Calculated properties

| compound | symmetry | functional | energy above the convex hull [meV/atom] |
|---|---|---|---|
| Cr2Pd4Pt3 | C2/m | DFT (r2SCAN) | 49 |